Within PBEsol, Cd6S5Se (C222) (remark: without LO-TO splitting) is found to have a highest phonon wavenumber at q = 0 (without LO–TO splitting) of 285 cm^-1.